Calculated properties

compound; space group; system; theory; result
In4TeSe2S; Fmm2; -4.5% biaxial strain in the (001) plane; DFT (LDA); "longest Te–X distance (X = first-shell neighbor) 2.781 angstrom; strain perpendicular to the (001) plane 3.845 %"
WMo3Te8; Pmm2; -1.6% biaxial strain in the (010) plane; rev-vdW-DF2; "longest Te–X distance (X = first-shell neighbor) 2.727 angstrom; strain perpendicular to the (010) plane 0.840 %"
SnPbCd2Zn4Te8; Pm; -1.2% biaxial strain in the (010) plane; DFT-r2SCAN; "longest Te–X distance (X = first-shell neighbor) 3.015 angstrom; strain perpendicular to the (010) plane 0.937 %"
Zn3SeTe2; Cmc21; -; DFT-PBE; longest Te–X distance (X = first-shell neighbor) 2.674 angstrom
Pb8S2Se3Te3; Pmm2; -1% uniaxial strain along [001]; DFT-PBE; "longest Te–X distance (X = first-shell neighbor) 3.413 angstrom; average strain perpendicular to the loading direction 0.112 %"
Ge2BiSbTe5; Cm; +1.6% biaxial strain in the (001) plane; DFT-PBEsol; "longest Te–X distance (X = first-shell neighbor) 3.252 angstrom; strain perpendicular to the (001) plane -0.746 %"
Mg2CdHgTe4; Cm; +1.5% biaxial strain in the (001) plane; DFT-PBEsol; "longest Te–X distance (X = first-shell neighbor) 2.846 angstrom; strain perpendicular to the (001) plane -1.851 %"
Ge4S2SeTe; Pm; +1% biaxial strain in the (001) plane; rev-vdW-DF2; "longest Te–X distance (X = first-shell neighbor) 3.328 angstrom; strain perpendicular to the (001) plane -0.188 %"
Cd4SSe2Te; Pm; -0.75% uniaxial strain along [010]; DFT-PBE; "longest Te–X distance (X = first-shell neighbor) 2.844 angstrom; average strain perpendicular to the loading direction 0.254 %"
MgGeTe3; Pm; +2.4% biaxial strain in the (001) plane; rev-vdW-DF2; "longest Te–X distance (X = first-shell neighbor) 3.257 angstrom; strain perpendicular to the (001) plane -1.956 %"
PbCd3Se2Te2; Pm; -2.4% biaxial strain in the (010) plane; DFT-PBE; "longest Te–X distance (X = first-shell neighbor) 3.125 angstrom; strain perpendicular to the (010) plane 2.342 %"
HfTe5 (hafnium pentatelluride); Cmcm; -2% biaxial strain in the (010) plane; PBE+D3(BJ); "longest Te–X distance (X = first-shell neighbor) 3.408 angstrom; strain perpendicular to the (010) plane 0.685 %"
W2TeO9; Cmmm; -2.4% uniaxial strain along [100]; DFT-PBE; "longest Te–X distance (X = first-shell neighbor) 1.922 angstrom; average strain perpendicular to the loading direction 0.339 %"
WMoTe4; P2_1/m; +2.4% uniaxial strain along [100]; PBE+D3(BJ); "longest Te–X distance (X = first-shell neighbor) 2.851 angstrom; average strain perpendicular to the loading direction -0.781 %"
Mo3VS2Te6; Pmm2; -1.5% biaxial strain in the (010) plane; rev-vdW-DF2; "longest Te–X distance (X = first-shell neighbor) 2.750 angstrom; strain perpendicular to the (010) plane 1.399 %"
MnTe (manganese telluride); Cmcm; -; DFT-PBEsol; longest Te–X distance (X = first-shell neighbor) 2.841 angstrom